DFT results

Mg-doped zinc-blende ZnO (16.7% of cations replaced), zero pressure, one Zn$_{40}$Mg$_8$O$_{48}$ SQS by r2SCAN (remark: not checked against measurements) → a-axis lattice parameter 4.553 Å
bcc lithium, (001) surface orientation, in-plane transport direction orthogonal to [100], no grain boundaries, purely diffuse surface scattering by r2SCAN + a Boltzmann size-effect model (remark: not checked against measurements) → 295 K resistivity of a square nanowire, 5 nm × 5 nm cross-section 24.6 μΩ-cm, 295 K resistivity of a square nanowire, 10 nm × 10 nm cross-section 16.8 μΩ-cm, 295 K resistivity of a square nanowire, 20 nm × 20 nm cross-section 13.1 μΩ-cm
gaseous CoS, name: cobalt monosulfide by binary-encounter-Bethe (BEB) theory on Hartree-Fock orbitals with an ωB97M-V threshold (remark: not checked against measurements; Hartree-Fock's electronic state may differ from DFT's) → Maxwellian-averaged ionization rate coefficient at an electron temperature of 2 eV 4.2e-16 m³/s, Maxwellian-averaged ionization rate coefficient at an electron temperature of 3 eV 2.7e-15 m³/s, Maxwellian-averaged ionization rate coefficient at an electron temperature of 5 eV 1.4e-14 m³/s, Maxwellian-averaged ionization rate coefficient at an electron temperature of 10 eV 5.9e-14 m³/s
amorphous In-Ga-Zn oxide (In:Ga:Zn = 3:1:1), O atom (bonded to 3 In at 2.11 to 2.17 Å), defect-free, quenched sample 1 by r2SCAN with semicore states (remark: such values missed their lab check; a learned potential made the glass) → ¹⁷O NMR quadrupolar coupling parameter C_Q 3.85 MHz
appearance of Cl⁺ from gaseous ScCl$_2$(NCO) under electron impact (co-products: ScCl(NCO) + 2 e⁻) by B2GP-PLYP-D3(BJ)//ωB97X-D3(BJ) (remark: not checked against measurements) → 0 K thermochemical threshold energy 18.29 eV
a-SiO$_2$ with 4.1 surface OH sites per nm², band of the antisymmetric C-H stretch of CH3 bonded to C (6 modes per cell) at the reacting site after the step O-H* + Hf(NEtMe)4 → O-Hf(NEtMe)3* + HNEtMe, slab model with a cell area of 1.5 nm² by rev-vdW-DF2 (remark: not checked against measurements; one small patch, and a learned potential made the glass; the product may have lower forms) → absolute IR intensity A per cell (E-field perpendicular to the surface) 38 km/mol
Y,Ta-codoped polar orthorhombic Hf$_{0.5}$Zr$_{0.5}$O$_2$ (Pca2₁) with 12.5% Y and 12.5% Ta on the cation sites, 0 GPa, Hf$_{12}$Zr$_{12}$Y$_4$Ta$_4$O$_{64}$ quasirandom supercell, single configuration, single domain, 1-axis on the long axis, 3-axis on the polarization vector as defined from cubic fluorite by r2SCAN+rVV10 (remark: not checked against measurements) → C$_{44}$ 89 GPa, C$_{55}$ 86 GPa, C$_{66}$ 126 GPa
Cl-covered Si(001)-2×1, reaction Ge2H6(g) + Cl* → GeH3* + GeH3Cl(g) (exchange with a surface group; the two bonds swap partners) at a surface Si atom, 2.36 nm² simulation cell by transition-state theory on HSE06-D3(BJ)//r2SCAN+rVV10 (remark: not checked against measurements) → log10 of the gas-surface reaction rate in s⁻¹ per free site at a reactant gas pressure of 1 Torr and 400 °C -14.5, log10 of the gas-surface reaction rate in s⁻¹ per free site at a reactant gas pressure of 1 Torr and 600 °C -10.8, log10 of the gas-surface reaction rate in s⁻¹ per free site at a reactant gas pressure of 1 Torr and 800 °C -8.4, log10 of the gas-surface reaction rate in s⁻¹ per free site at a reactant gas pressure of 1 Torr and 1000 °C -6.8, log10 of the surface reaction rate constant in s⁻¹, starting from the adsorbed state, at 400 °C -6.2, log10 of the surface reaction rate constant in s⁻¹, starting from the adsorbed state, at 600 °C -2.2